Calculated properties

ZrGe3 in Cmcm by r²SCAN -> mass that the first step takes up as Al 2.2 %
La2H4Br in R-3m by r2SCAN+rVV10 -> mass that the first step takes up as Al 2.6 %
Sc3InB4 in P-6m2 by r²SCAN -> mass that the first step takes up as Al 9.2 %
Nb2SiS in Pmm2 by r²SCAN -> mass that the first step takes up as Al 2.2 %
Ta3WCN3 in Pmm2 by r²SCAN -> mass that the first step takes up as Al 3.5 %
Ta2Ni3Be in P6_3/mmc by r²SCAN -> mass that the first step takes up as Al 1.5 %
Nb2PS in Pmm2 by r²SCAN -> mass that the first step takes up as Al 2.2 %